Formula & System & Theory & Remark & Molecular adsorption energy (negative if bound) [eV] \\
\hline
amorphous SiO$_2$ with 4.1×10¹⁴ OH/cm² & MoOCl4 adsorbed on a full inhibitor layer of acetic acid (bound by AcOH + OH* → C2H3O2* + H2O; 3.4 per nm²), 1.45 nm² cell & HSE06-D3(BJ)//r2SCAN+rVV10 & not checked against measurements; one patch of a glass that a learned potential made; the slab has a lower form & -1.04 \\